Simulation summary

At the DFT (r2SCAN) level, a substitutional Sn impurity at the Ti site (site 2 of 2) in ordered Zr₀.₅Ti₀.₅N (space group Cmmm) (25% Sn substitution) shows an electronic density of states near the Fermi level (within about 0.4 eV) of 0.320 states/eV per atom. At the DFT-PBE level, a neutral missing O atom (next to 2 Fe and 1 Sb) in FeSbO₄ (space group F222) (36-atom host supercell, chemical potentials taken from the elemental phases) shows a formation enthalpy of 2.60 eV. At the revPBE level, Sr₂TiSnO₆ (strontium titanium tin oxide) (space group I4/m) shows a computed band gap of 2.51 eV. At the DFT-PBE level, Mg5HgSTe2Se3 (space group Cm) shows a me* of 0.17 m₀. According to DFT-PBE, the (100) surface of Al2O3 (space group Pbcn) (10.6 Å film) has an average nearest-neighbor distance of 1.849 Å, a height difference between the highest and lowest nuclei in the film of 9.126 Å and a minimum distance between any two atoms of 1.781 Å. At the WC level, a (110) film of RuAl (about 11 Å thick, with Ta for the outermost Al) shows an E_vac − EF of 4.97 eV. According to DFT-PBEsol, hcp Hf (space group P6₃/mmc) has an electronic density of states near the Fermi level (within about 0.2 eV) of 0.810 states/eV per atom and a Fermi-surface average of vF of 3.920 10⁵ m/s. At the rVV10 level, a two-dimensional structure of 1T-PtSe₂ (3 monolayers) shows an average nearest-neighbor distance of 2.570 Å, a distance between the outermost atomic planes of 13.23 Å and an average interlayer spacing of 5.277 Å. At the DFT (r2SCAN) level, a (111) thin film of Mo (around 10 angstroms thick, outermost molybdenum swapped out for silver) shows an electronic density of states near the Fermi level (within about 0.2 eV) of 0.798 states/eV per atom. According to optB88-vdW, a two-dimensional structure of Zr₃TaSe₈ (zirconium tantalum selenide) (space group P2/m) (1 monolayer) (remark: doubtful: it includes the strain energy of another functional's geometry) has an E_f of -1.16 eV per atom. At the DFT-PBE level, a neutral S vacancy (4-fold site) in HfGeZr2S8 (space group P-42m) (24-atom cell, from the pure elements) shows a formation enthalpy of 0.96 eV. According to optB86b-vdW, a neutral Nb vacancy (next to 2 C and 2 O) in Nb2CO2Se (space group P21) (24-atom cell) has a computed widest gap in the density of states around EF of 0.405 eV and a computed energy separation between the highest filled and lowest empty states of 0.000 eV. According to DFT-PBEsol, a neutral missing Mg atom (site 3 of 3) in Mg₆CdZnO₈ (magnesium cadmium zinc oxide) (space group P4/mmm) (32-atom supercell) (remark: doubtful: the moment doesn't fit the electron count, so bands are partly filled on this k-mesh) has a total magnetization of the cell of 0.536 μ_B and a maximum spin magnetic moment on a single atom of 0.066 μ_B. According to DFT-PBEsol, a substitutional B impurity at the N site in Zr₄C₃N (space group R3̄m) (1 out of 4) has an electronic density of states near the Fermi level (within about 0.4 eV) of 0.172 states/eV per atom. At the DFT-PBEsol level, Ga₂AlInO₆ (gallium aluminum indium oxide) (space group R3) shows a me* of 0.23 m₀. According to DFT-PBEsol, Ca substituting for Y (site 1 of 2) in Y2TaNbO8 (space group C2) (1 in 4) (remark: doubtful: the moment doesn't fit the electron count, so bands are partly filled on this k-mesh) has a total magnetization of the cell of 0.823 μ_B and a maximum spin magnetic moment on a single atom of 0.075 μ_B. At the DFT-PBEsol level, a (010)-oriented surface of TaNbO₅ (tantalum niobium oxide) (space group Cm) (3.8-Å-thick slab) shows an E_vac − E_VBM of 6.76 eV. At the WC level, a (010)-oriented surface of ordered RuP₀.₅As₀.₅ (space group Pmn2₁) (5.6-Å-thick slab) shows an E_vac − EF of 4.57 eV. At the DFT (LDA) level, ordered In₀.₅Al₁.₅O₃ (space group R3) shows a computed widest gap in the density of states around EF of 3.686 eV and a computed energy separation between the highest filled and lowest empty states of 3.686 eV. According to SevenNet-l3i5 (machine-learned potential), AuCu2Sn (space group Ama2) (remark: doubtful: it relaxed to a cell whose proportions differ from the given one's by over 8%) has an E_f of 0.01 eV per atom. At the PBE+D3(BJ) level, a (112̄0)-oriented surface of GaBAsSb (space group R3m) (7.7-Å-thick slab) (remark: doubtful: it includes the strain energy of another functional's geometry) shows a surface formation energy of 0.93 J/m². At the DFT-PBE level, Al substituting for Cd in H2CdO2 (space group P-3m1) (under +1% of biaxial strain in the (0001) plane (on the ordered crystal's own axes), 1 in 6) (remark: doubtful: it includes the strain energy of another functional's geometry) shows a substitution energy E_sub of -2.79 eV. At the DFT-PBEsol level, a neutral O interstitial in WO3 (space group P4/nmm) (32-atom cell) shows a total magnetization of the cell of 2.01 μ_B. According to r²SCAN+D3(BJ), a two-dimensional structure of PbCdTe₂ (lead cadmium telluride) (space group R3m) (2 monolayers) (remark: doubtful) has an E_vac − E_VBM of 5.32 eV.